{"formula": "ordered NbMo₁.₅W₀.₅", "sg": "P3m1, #156", "xc": "PBEsol", "remark": "doubtful: it includes the strain energy of another functional's geometry", "enthalpy of mixing ΔH_mix from the P3̄m1 end members NbMo₂ and NbW₂ [meV/atom]": -0.307}